Formula; Case; Method; Remark; Result
underdense amorphous InGaZnO4 of density 4.75 g/cm³; "O atom (bonded to 1 In and 2 Ga; 3.01 Å from the defect) at an O vacancy (charge +2; the missing O was bonded to 1 In and 2 Zn; nearest metals In at 2.3 Å, Zn at 2.5 Å, Zn at 2.8 Å, Ga at 3.2 Å and Ga at 3.4 Å)"; LAK on r2SCAN geometries; "such values missed their lab check; a learned potential made the glass"; quadrupole coupling C_Q of ¹⁷O -4.88 MHz
amorphous indium gallium zinc oxide with an atomic ratio of In:Ga:Zn = 1:1:4; "O atom (bonded to 2 In and 1 Zn; 3.03 Å from the defect) at an O vacancy holding one H (charge +1; as H on metal; the missing O was bonded to 1 In, 1 Ga and 1 Zn; nearest metals In at 1.8 Å, Zn at 2.5 Å, Ga at 2.6 Å, In at 3.2 Å and Zn at 3.4 Å)"; r²SCAN; "such values missed their lab check; a learned potential made the glass"; "quadrupole coupling C_Q of ¹⁷O 4.08 MHz; field-gradient asymmetry η 0.37"
amorphous Ga-Zn oxide (Ga:Zn = 1:1); "O atom (bonded to 1 Ga and 3 Zn; 3.80 Å from the defect) at an O vacancy (charge +2; the missing O was bonded to 1 Ga and 3 Zn; nearest metals Ga at 2.5 Å, Zn at 2.6 Å, Zn at 2.7 Å, Zn at 2.8 Å and Ga at 3.6 Å)"; HSE06 on r2SCAN geometries; "such values missed their lab check; a learned potential made the glass; includes a lasting rearrangement of the glass"; quadrupole coupling C_Q of ¹⁷O 4.32 MHz
amorphous indium gallium zinc oxide with an atomic ratio of In:Ga:Zn = 5:1:3; "O atom (bonded to 2 In, 1 Ga and 1 Zn; 3.92 Å from the defect) at interstitial H (charge -1; as a hydroxyl; nearest metals In at 2.5 Å, In at 2.6 Å, In at 2.6 Å, In at 2.7 Å and Zn at 3.4 Å)"; r²SCAN; "such values missed their lab check; a learned potential made the glass; it may ionize in a larger cell; metals trap two of the electrons, and in HSE06 such forms are almost never as stable as charge +1; includes a lasting rearrangement of the glass; the sign means little, as η is near 1"; "quadrupole coupling C_Q of ¹⁷O 1.20 MHz; field-gradient asymmetry η 0.91"
amorphous In-Ga-Zn oxide (In:Ga:Zn = 1:3:2); "O atom (bonded to 3 Ga; to 3 Ga and 1 Zn without the defect; 2.71 Å from the defect) at an O vacancy holding one H (charge -1; as H on metal; the missing O was bonded to 3 Ga and 1 Zn; nearest metals Ga at 2.0 Å, Ga at 2.2 Å, Ga at 2.4 Å, Zn at 2.4 Å and Ga at 3.0 Å)"; HSE06 on r2SCAN geometries; "such values missed their lab check; a learned potential made the glass; it may ionize in a larger cell; metals trap two of the electrons, and in HSE06 such forms are almost never as stable as charge +1; includes a lasting rearrangement of the glass; the sign means little, as η is near 1"; quadrupole coupling C_Q of ¹⁷O 3.60 MHz
amorphous indium gallium zinc oxide with an atomic ratio of In:Ga:Zn = 4:2:3; "O atom (bonded to 3 In and 1 Zn; 3.11 Å from the defect) at an O vacancy (charge +2; the missing O was bonded to 2 In, 1 Ga and 1 Zn; nearest metals Ga at 2.0 Å, In at 2.1 Å, In at 2.5 Å, Zn at 2.6 Å and Zn at 3.2 Å)"; HSE06 on r2SCAN geometries; "such values missed their lab check; a learned potential made the glass"; quadrupole coupling C_Q of ¹⁷O -1.78 MHz